At the PET-OMat-S (machine-learned potential) level, Ni3PtFe2Mn4 (P4mm) shows an energy of formation of 0.01 eV/atom.
According to DD-r2SCANH, Cs2CdS2 (Ibam) has a computed widest gap near the Fermi level of 4.375 eV and a computed gap between filled and empty levels of 4.375 eV.
At the GGA-PBEsol level, the (110) facet of Pd2ScY (Fm-3m) (4.8 Å film) shows a surface energy of 1.09 J/m2.
According to HSE12s, a neutral interstitial F atom in Zn4CdMg2O7 (Cm) (28-atom cell) has a computed widest gap near the Fermi level of 2.582 eV, a computed gap between filled and empty levels of 0.446 eV, a net spin moment of the cell of 1 μB and a largest spin moment on one atom of 0.575 μB.
At the HSE level, a neutral Cd-on-Te antisite (site 4 of 7) in Pb3CdSn3Te7 (P1) (28-atom cell) shows a computed gap between filled and empty levels of 0.000 eV.
According to GGA-PBEsol, In replacing Sr (10-fold site) in strontium orthovanadate (R-3m) (1 in 6) (remark: doubtful) has a substitution energy of 5.51 eV.
At the r2SCAN+rVV10 level, a neutral S vacancy (site 10 of 10) in HfSn2Pt2S10 (P3m1) (45-atom cell) (remark: doubtful) shows a computed widest gap near the Fermi level of 0.432 eV.
At the PET-OMat-S (machine-learned potential) level, the (100) facet of SnCoRh2 (I4/mmm) (8.0 Å film) shows a surface energy of 1.63 J/m2.
According to HSE, the (11-20) facet of HfTeH2 (R3m) (5.3 Å film) has a surface energy of 0.62 J/m2.
According to r2SCANh, HgCu2SiS4 (I-42m) has a computed band gap of 1.42 eV.
According to DFT-LDA, the (110) surface of Sc4Te4Se (C2/m) (7.5 Å film) has a work function of 4.05 eV.
According to r²SCAN, a thin (010)-oriented layer of Rh2Ti (about 12 Å thick, with Ta for the outermost Ti) has a density of states within about 0.2 eV of the Fermi level of 0.521 states/eV per atom.